r2SCAN gives the neutral point defect V_Al in YGa6Al [P4/mmm] (64-atom cell, from the pure elements) a ΔE_f of -0.02 eV.

HSE06 gives the neutral point defect Ag_S in AgS2 [Pa-3] (24-atom cell, S-rich) (remark: doubtful: it includes the strain energy of another functional's geometry) a ΔE_f of 0.74 eV.

rVV10 gives Ga2Te5 [Cmc21] (remark: doubtful) a m_e* of 0.33 m_e.

HISS gives half-Heusler TiPtGe a bulk modulus B_0 of 184 GPa.

optPBE-vdW gives the neutral point defect V_Na in Fr2NaAsBr6 [Fm-3m] (40-atom cell, from the pure elements) a ΔE_f of 3.58 eV.

PBEsol predicts that a neutral Sn-on-Ge antisite (site 7 of 9) in Sn5Ge9Si2 [Cm] (48-atom cell) (remark: doubtful: it relaxed to a cell whose proportions differ from the given one's by over 8%) has an electronic DOS in a window of about ±0.4 eV centered on the Fermi energy of 0.121 states/eV per atom.

PBEsol gives CdZnSiGeAs4 [I-4] a direction-averaged hole mass m_h (harmonic mean) of 0.086 m_e, a G_VRH of 35.36 GPa, a Hill Young's modulus E_H of 90.25 GPa, an elastic stiffness c11 of 101.0 GPa, an elastic stiffness c12 of 50.10 GPa and an elastic stiffness c13 of 51.99 GPa.

HSE06 gives the neutral point defect V_Pb in Pb2GeBr6 [P-31m] (27-atom cell, from the pure elements) (remark: doubtful: it includes the strain energy of another functional's geometry) a ΔE_f of 3.54 eV.

HISS gives the point defect Ge_As in Sc3AsS2 [C2/m] (1 in 5) an electronic DOS in a window of about ±0.4 eV centered on the Fermi energy of 0.327 states/eV per atom.

r2SCAN predicts that Zn substituting for Ga (site 2 of 2) in In3Ga2Al3N8 [Cmm2] (1 in 4) has an a-axis lattice constant of 6.512 Å, a lattice parameter b of 6.536 Å, a cell length c of 9.390 Å, an average distance from the dopant site to its 4 nearest neighbors of 2.020 Å and a per-atom volume change ΔV/V_0 of 0.314 %.

optB88-vdW gives the (101) surface of Nb5Cr4Fe [P4/mmm] (6.0 Å film) a magnetic moment per atom of 0.80 μ_B/atom.

r2SCAN predicts that the point defect Ta_Sc in Mg2ScPd [Cmcm] (1 in 6) has an electronic DOS in a window of about ±0.4 eV centered on the Fermi energy of 0.630 states/eV per atom.

AM05 gives the neutral point defect V_Si (site 3 of 8) in Si2CGe [Pm] (32-atom cell) an electronic DOS in a window of about ±0.4 eV centered on the Fermi energy of 0.194 states/eV per atom.

PBEsol predicts that UMoB4 [Cmmm] (remark: doubtful) has a magnetic moment per atom of 0.05 μ_B/atom.

PBEsol predicts that the point defect P_O (next to 2 Ca and 4 Sr) in Sr3CaO4 [Cmmm] (1 in 16) has a ΔE_sub of 6.36 eV.

LDA predicts that Ga substituting for Al (site 1 of 2) in D022 VAl3 [I4/mmm] (1 in 27) (remark: doubtful: it includes the strain energy of another functional's geometry) has a ΔE_sub of 0.01 eV.

PBEsol gives the neutral point defect V_C (site 1 of 3) in Zr8C4O [P-4m2] (26-atom cell) an electronic DOS in a window of about ±0.4 eV centered on the Fermi energy of 0.593 states/eV per atom.

PBEsol gives a (001) thin film of Hf2IrPd (about 9 Å thick (on the ordered crystal's own axes), with Rh for the outermost Ir) an average nearest-neighbour interatomic distance of 2.664 Å, a geometric thickness (center to center of the outermost atoms) of 6.630 Å and a substituent–host NN distance in the slab of 2.625 Å.

MACE-MPA-0 (machine-learned potential) gives RhCoAl2 [P4/mmm] a cell volume per atom of 12.6 Å³/atom.

rVV10 predicts that Ir substituting for Al in Ti2AlC MAX phase [P63/mmc] (25% Ir) has an electronic DOS in a window of about ±0.4 eV centered on the Fermi energy of 0.505 states/eV per atom.

r2SCAN gives substitutional vanadium on the Nb site in K2NbSnO6 [Fm-3m] (1 in 4) an electronic DOS in a window of about ±0.4 eV centered on the Fermi energy of 0.376 states/eV per atom, a spin polarisation near the Fermi level of -56.24 %, a M_tot per cell of 3.945 μ_B and a highest spin moment of any atom of 0.308 μ_B.

r²SCAN+D3(BJ) predicts that a sheet of Mo2S3Te [P2/m] (2 layers) has an EA of 3.70 eV.

PET-MAD-S 1.6 (machine-learned potential) predicts that K2LaO6At [Fm-3m] (remark: without LO-TO splitting) has an ω_max(Γ) of 718 cm-1.

r2SCAN predicts that RhPtGe2 [Pmn21] has an electronic DOS in a window of about ±0.4 eV centered on the Fermi energy of 0.213 states/eV per atom.